DFT results

According to GGA-PBEsol, ZnBa2O3 (Immm) has a formation energy from the elements of -2.2 eV atom⁻¹.
At the DFT-LDA level, Ir3ScC (Pm-3m) shows a formation energy from the elements of -0.3 eV atom⁻¹.
According to DFT-LDA, Ga2AlCd3Sb3Te3 (Cm) (remark: doubtful: it includes the strain energy of another functional's geometry) has a formation energy from the elements of -0.2 eV atom⁻¹.
According to r2SCAN meta-GGA, GaAu3Ba2 (Pmm2) has a formation energy from the elements of -0.8 eV atom⁻¹.
At the r2SCAN+D3(BJ) level, Sn4Al2O11 (P-1) shows a formation energy from the elements of -2.2 eV atom⁻¹.
At the DFT-LDA level, CaNaAsO4 (I-4) shows a formation energy from the elements of -2.3 eV atom⁻¹.
According to DFT-LDA, Ba2ICl3 (Cm) (remark: doubtful: it includes the strain energy of another functional's geometry) has a formation energy from the elements of -2.6 eV atom⁻¹.
At the r2SCAN+rVV10 level, ordered Mo0.5W0.5Te2 (P-6m2) (SL with (m, n) = (1, 1)) shows a formation energy from the elements of -0.2 eV atom⁻¹.